Computed values

| Compound | System | Functional | Remark | Energy of reaction with all species adsorbed separately [eV] |
|---|---|---|---|---|
| H-transfer step from adsorbed CH3CH2CH2C to the Ru(10-15) surface, CH3CH2CH2C* → CH3CH2CHC* + H* | - | r2SCAN+rVV10//rev-vdW-DF2 | not checked against measurements | -0.38 |
| surface reaction H2(ads) + Cl(ads) → HCl(ads) + H(ads) on Mo(110) bearing 5.3 preadsorbed Cl per nm² | in-plane cell area 1.12 nm² | rev-vdW-DF2 | not checked against measurements; the layer rearranges into a higher form than its reference, and a lower one may exist; an adsorbed state may be short-lived | 0.88 |